Computed values

## InZrI<sub>6</sub> in C2, monoclinic
r2SCAN+rVV10 results
size of the spin moment per indium atom with spin-orbit interaction included: 0.18 Bohr magnetons
size of the spin moment per zirconium atom with spin-orbit interaction included: 0.23 Bohr magnetons

## SrNb4O11 in P6322, Sr vacancy
HSE06 results
(−2/+2) thermodynamic transition level above the valence band edge: 1.38 eV
(−2/+2) thermodynamic transition level below the conduction band edge: 2.82 eV

## Zn2GeSiN4 in I-4, Al on Si's site, in equilibrium with the phases into which the crystal would decompose
r2SCAN with HSE06 band edges results
defect formation energy ΔH<sub>D</sub>,q (q = +1, E<sub>F</sub> = E<sub>V</sub>): 2.44 eV
defect formation energy ΔH<sub>D</sub>,q (q = 0, E<sub>F</sub> = E<sub>V</sub>): 2.44 eV
defect formation energy ΔH<sub>D</sub>,q (q = -1, E<sub>F</sub> = E<sub>V</sub>): 3.06 eV

## epsilon-HfH2 in I4/mmm, dilute Cu solute
r²SCAN results
remark: it replaces Hf
solution energy at the solubility limit: 2.27 eV
misfit volume ΔV: -3.5 Å³ per solute atom

## Ba<sub>2</sub>Ca<sub>2</sub>BiSbS (1 1 2) in I4mm, tetragonal, outermost layer a half-occupied layer of Ca, subsurface Ba and Bi, from the bulk band edges
r2SCAN+rVV10 results
valence band maximum below the vacuum level: 2.80 eV

## Ba<sub>3</sub>CaSb<sub>2</sub>O<sub>9</sub> (1 0 0) in C2/c, monoclinic, outermost layer a half-occupied layer of O, subsurface a half-occupied layer of O and O
r²SCAN results
surface energy γ: 1.05 J m-2

## YSc<sub>2</sub>InO (1 0 1) in P4/mmm, tetragonal, outermost layer a half-occupied layer of YSc, subsurface ScInO
r²SCAN results
WF: 3.09 eV

## Y2Al in Pnma, (001) surface, ending in Y over Al
r²SCAN results
surface energy γ: 1.24 J m-2

## B2 ScRu in Pm-3m, (110) surface, ending in ScRu over ScRu
r²SCAN results
mean in-plane tensile surface stress: 2.4 N/m

## anatase titanium dioxide, Al<sub>Ti</sub>-H<sub>i</sub> pair
HSE06 results
remark: shallow levels aren't counted
max. stable charge state: 1 e
lowest charge at which the defect is stable: 0 e

## Ti<sub>3</sub>O (0001) in P-31c, trigonal, outermost layer a half-occupied layer of O, subsurface 3 Ti
r²SCAN results
mean in-plane tensile surface stress: 0.5 N/m

## MgZn2-type ErOs<sub>2</sub> (10-10), outermost layer Er<sub>2</sub>Os, subsurface 2 Os
r²SCAN results
outward relaxation of surface Er atoms relative to the slab center: 0.09 Å
outward relaxation of surface Os atoms relative to the slab center: -0.11 Å

## Ruddlesden-Popper K<sub>3</sub>Cu<sub>2</sub>F<sub>7</sub>
r²SCAN results
net magnetic moment μ: 0.00 Bohr magnetons per atom

## iron oxybromide in Pmmn, orthorhombic
r2SCAN+U+rVV10 results
mean atomic volume: 18.0 Å³/atom

## CdZn<sub>3</sub>Te<sub>4</sub> in P-43m, cubic, Li<sub>Cd</sub> defect
DD-RSH-CAM results
(−1/0) thermodynamic transition level above the valence band edge: 0.08 eV
(−1/0) thermodynamic transition level below the conduction band edge: 2.42 eV

## MgZn<sub>7</sub>Se<sub>8</sub> in F-43m, cubic, Se<sub>Zn</sub> defect, Wyckoff site 4b, x = 0.5, y = 0.5, z = 0.5
r2SCAN with HSE06 band edges results
(−2/−1) thermodynamic transition level above the valence band edge: 2.02 eV
(−2/−1) thermodynamic transition level below the conduction band edge: 0.47 eV